Task: estimate the PBEsol on r2SCAN geometries result for the recoil ejection of H2O from the surface of amorphous HfO2 with 6.7 OH per nm², then modified (added HCl: 0.8 per nm²) (kick along the outward normal to the group H2O as a whole, which has 1 O-Hf bond to the surface and whose O lies 0.73 Å below the highest atom, 1.19 nm² cell at 0 K) (remark: not checked against measurements; a learned potential made the glass).
Answer: frozen-atom removal energy (to take neutral H2O far away with every atom frozen) 2.20 eV

Task: estimate the HSE06 on r2SCAN geometries result for the recoil ejection of H from the surface of silicon (111) terminated by hydrogen on each top silicon atom, then given 10.4 more hydrogen atoms per nm² (kick along the outward normal to the H atom, which has 1 H-Si bond to the surface and is outermost, 1.15 nm² cell at 0 K) (remark: the same calculation in r2SCAN missed its lab check on differences between elements' cohesive energies).
Answer: frozen-atom removal energy (to take neutral H far away with every atom frozen) 3.65 eV